MoO3 (molybdic oxide) in #173 | r2SCAN | bulk-to-shear modulus ratio: 1.49 | speed of sound (longitudinal): 5.50 km s⁻¹ | transverse speed of sound: 3.28 km s⁻¹ | average sound velocity: 3.63 km s⁻¹ | Debye temperature θ_D: 469 K | theoretical minimum κ_L: 1.3 W/m-K [observed: MoO3 (Pnma): Debye temperature = 340 K (calorimetric, specific heat)]
Pt3Zn3Ga in #166 | r2SCAN | σ_abs/V for a small spherical nanoparticle in water at λ = 400–700 nm: 25 μm²/μm³ | σ_abs/V for a small spherical nanoparticle in water at λ = 700–1350 nm: 3.8 μm²/μm³
MnHCO3 in #14 | r2SCAN+U+rVV10 | average Bader charge of Mn: 1.58 e | average Bader charge of H: 0.60 e | average Bader charge of C: 1.75 e | average Bader charge of O: -1.31 e
TlMnScSe3 in Cmcm | r2SCAN+rVV10 shifted to the HSE06 gap | n(0): 2.83 | high-frequency dielectric constant ε_∞: 7.98 | RI at 589 nm: 3.22 | optical anisotropy Δn in the long-wavelength limit: 0.124 | refractive-index anisotropy at 589 nm: 0.270 | threshold energy for direct absorption of 1 per micrometer: 2.37 eV